DFT results

Calculations on Ru2Mo (space group Cmcm, no. 63) with DFT-r2SCAN yield a total magnetic moment per atom of 0.0 Bohr magnetons per atom.